{"formula": "MoO2Cl2 adsorbed on Mo(321) with an Al precoverage of 5.4 nm⁻²", "case": "periodic surface cell of 1.11 square nanometres", "xc": "rev-vdW-DF2", "remark": "this method missed its lab check on clean surfaces; it may split as it lands; an adsorbed state may be short-lived", "adsorption energy relative to that on the clean surface (positive = destabilized) [eV]": 0.90}
{"formula": "CH3CH2OH(ad) on a Rh(111) slab preloaded with 1.9 acac ligands per nm²", "case": "1.57 nm² cell, acac: acetylacetonate", "xc": "rev-vdW-DF2", "remark": "this method missed its lab check on clean surfaces; the clean surface's cell may differ in width", "adsorption energy relative to that on the clean surface (positive = destabilized) [eV]": -0.16}
{"formula": "atomic N adsorbed on Ru(0001) precovered with 1.9 (Cp) per nm²", "case": "1.59 nm² cell", "xc": "RPBE//rev-vdW-DF2", "remark": "the same calculation in rev-vdW-DF2 missed its lab check on clean surfaces; the clean surface's cell may differ in width", "adsorption energy relative to that on the clean surface (positive = destabilized) [eV]": 0.07}
{"formula": "adsorbed HCOOH on the iridium (111) surface already bearing 1.9 methylcyclopentadienyl groups per square nanometer", "case": "periodic surface cell of 1.61 square nanometres", "xc": "optB88-vdW//rev-vdW-DF2", "remark": "the same calculation in rev-vdW-DF2 missed its lab check on clean surfaces; the clean surface's cell may differ in width", "adsorption energy relative to that on the clean surface (positive = destabilized) [eV]": 0.08}